| Compound | Case | Theory | Remark | Result |
|---|---|---|---|---|
| amorphous In-Zn oxide (In:Zn = 1:1) | Zn atom (bonded to 4 O; 3.58 Å from the defect) at an O vacancy (charge +2; the missing O was bonded to 1 In and 2 Zn; nearest metals Zn at 2.0 Å, In at 2.1 Å, Zn at 2.4 Å, Zn at 3.4 Å and Zn at 3.4 Å) | r2SCAN | such values missed their lab check; a learned potential made the glass; includes a lasting rearrangement of the glass | C_Q (e²qQ/h) of ⁶⁷Zn 22.2 MHz; electric field gradient asymmetry parameter 0.53 |
| a-In–Ga–Zn–O with cation ratio In:Ga:Zn = 2:1:3 | O atom (bonded to 2 In and 1 Zn; 3.71 Å from the defect) at an O vacancy (charge +2; the missing O was bonded to 2 In and 1 Zn; nearest metals Zn at 2.3 Å, In at 2.3 Å, In at 2.8 Å, In at 3.1 Å and In at 3.2 Å) | r2SCAN | such values missed their lab check; a learned potential made the glass | ¹⁷O C_Q 3.93 MHz; electric field gradient asymmetry parameter 0.62 |